GGA-PBEsol gives LaTaNbPt2 in I-4m2 a density of electronic states g(E) within roughly 0.2 eV on either side of the Fermi level of 1.338 states/eV per atom.
GGA-PBEsol predicts that HfRu2B2 in I4/mmm (at 12 GPa) has a density of electronic states g(E) within roughly 0.2 eV on either side of the Fermi level of 0.590 states/eV per atom.
DFT-LDA gives ZrS (zirconium monosulfide) in P4/nmm (-1% biaxial strain in the (001) plane) a density of electronic states g(E) within roughly 0.2 eV on either side of the Fermi level of 0.656 states/eV per atom, a mean carrier speed at the Fermi energy of 5.012 10⁵ m/s, a strain energy Es of 4.022 meV/atom and a mean in-plane stress σ∥ (positive = tensile) of -3.687 GPa.
HISS predicts that Ti2RuMoN2 in Imm2 has a density of electronic states g(E) within roughly 0.2 eV on either side of the Fermi level of 0.226 states/eV per atom.